Crystal, Case, Functional, Remark, Result
O3(ads) on bare β-phase Si3N4(0001), "non-dissociative adsorption, θ = 0.67 nm⁻²", rev-vdW-DF2//r²SCAN+rVV10, "not checked against measurements; the surface is metastable, as it has a lower form; at best metastable, as a reacted form is lower in r2SCAN+rVV10", adsorption energy (negative if bound) -3.05 eV
TiF4 adsorbed on α-cristobalite SiO2(101) with 2.4 OSiMe3 and 2.4 OH per nm², "coverage 0.61 per nm², intact", RPBE-D3//r²SCAN+rVV10, "not checked against measurements; distant slab atoms move, so it may depend on the cell's size; one of several forms of this termination", adsorption energy (negative if bound) -0.51 eV
"HF/PtSi(011), Si-terminated, axes b < a < c", -, rev-vdW-DF2, this method missed its lab check, adsorption energy (negative if bound) -0.23 eV
"imidazole adsorbed on Si(100)-(2×1), with one H on each dimer atom", "non-dissociative adsorption, θ = 0.85 nm⁻²", rev-vdW-DF2//r²SCAN+rVV10, not checked against measurements, adsorption energy (negative if bound) -0.30 eV
"TiCp2Cl2 adsorbed on hydroxylated α-Al2O3(0001), with 15.3 bridging OH per nm²", "coverage 0.73 per nm², intact", ωB97M-V//r²SCAN+rVV10, not checked against measurements, adsorption energy (negative if bound) -1.09 eV
"AlEt3 adsorbed on Si0.5Ge0.5(100), with OH on each dimer's Si and H on its Ge, on alternate sides of the row", "non-dissociative adsorption, θ = 0.82 nm⁻²", r²SCAN+rVV10, "not checked against measurements; one random arrangement of the alloy; counts from the monomer, though the vapour can be largely dimers; at best metastable, as a reacted form is lower in r2SCAN+rVV10", adsorption energy (negative if bound) -1.51 eV
H2O on a-HfO2 with 6.7 F per nm², "non-dissociative adsorption, θ = 0.84 nm⁻²", RPA+rSE@PBEsol//r²SCAN+rVV10, "not checked against measurements; one small patch, and a learned potential made the glass; the surface is metastable, as it has a lower form; a bond of the surface opens", adsorption energy (negative if bound) -1.26 eV
"Hf(NEt2)4 adsorbed on Ru(0001), with a quarter layer of O in hcp hollows (2×2)", "coverage 0.57 per nm², intact", rev-vdW-DF2, not checked against measurements, adsorption energy (negative if bound) -2.59 eV
"H2O on a (2×2)-O overlayer at fcc hollows on Ir(111), θ_O = 1/4 ML", "non-dissociative adsorption, θ = 0.98 nm⁻²", vdW-DF2, not checked against measurements, adsorption energy (negative if bound) -0.49 eV
"InMe3 adsorbed on hydroxylated anatase TiO2(001), with 4.7 terminal OH per nm²", "coverage 0.78 per nm², intact", RPBE-D3//r²SCAN+rVV10, not checked against measurements; the real surface's reconstruction is left out, adsorption energy (negative if bound) -0.80 eV
"SiH3F on MnP-type RhSi(011), Si-terminated, in the b < a < c axis setting", -, rev-vdW-DF2, "this method missed its lab check; some starts fell apart, so it may be short-lived", "adsorption energy (negative if bound) -0.68 eV; formation energy (against HF(g), SiH4(g) and H2(g)) -1.78 eV"
SiH3Br adsorbed on Si-terminated ZrSi2(021) (axes c < a < b), -, RPBE//rev-vdW-DF2, the same calculation in rev-vdW-DF2 missed its lab check, "adsorption energy (negative if bound) 0.06 eV; formation energy (against SiH4(g), HBr(g) and H2(g)) -0.62 eV"
H2S adsorbed on bare β-Ga2O3(010), "coverage 0.73 per nm², intact", rev-vdW-DF2//r²SCAN+rVV10, "not checked against measurements; the surface is metastable, as it has a lower form; at best metastable, as a reacted form is lower in r2SCAN+rVV10", adsorption energy (negative if bound) -0.95 eV
SiHCl3 adsorbed on the Mo(111) surface, -, rev-vdW-DF2, "this method missed its lab check; some starts fell apart, so it may be short-lived", "adsorption energy (negative if bound) -0.71 eV; formation energy (against HCl(g), SiH4(g) and H2(g)) -3.13 eV"
CO2 adsorbed on TiN(111) with a full monolayer of O at the next N lattice sites and 1/3 ML H bonded to the O, "non-dissociative adsorption, θ = 1.08 nm⁻²", vdW-DF2, not checked against measurements; an idealized termination, adsorption energy (negative if bound) -0.39 eV
"atomic N adsorbed on 4H-SiC(0001), with one H on each top Si atom", adsorbate surface density 1.02 × 10¹⁸ m⁻², HSE06-D3//r²SCAN+rVV10, "not checked against measurements; at best metastable, as a reacted form is lower in r2SCAN+rVV10; a bond of the surface opens", adsorption energy (negative if bound) -1.83 eV; adsorption energy (against half a free N2 molecule) 3.07 eV